Computed values

| compound | case | method | remark | shortest cell edge in the pseudocubic setting [Å] | intermediate pseudo-cubic cell parameter [Å] | longest edge of the pseudocubic cell [Å] |
|---|---|---|---|---|---|---|
| non-polar orthorhombic (Pbcn) HfO2 with Al on 6.25% of the cation sites and W on 3.12% of the cation sites | stress-free, one quasi-random Hf29Al2WO64 cell | DFT-LDA | not checked against measurements | 4.854 | 5.106 | 5.591 |